Computed values

clean a-HfO2 surface, reaction Mo(PhEt)2 → Mo(PhEt)* + PhEt (Mo(PhEt)2 = bis(ethylbenzene)molybdenum), 1.19 nm² cell, gas at 10 Pa by transition-state theory on rev-vdW-DF2//r²SCAN+rVV10 (remark: this method missed its lab check on sticking probabilities; a higher saddle may lie on the way; a lower path may exist; an unconfirmed saddle; an upper limit; one patch of a glass that a learned potential made) → log10 of the fraction of impinging molecules that react at 250 °C -10.9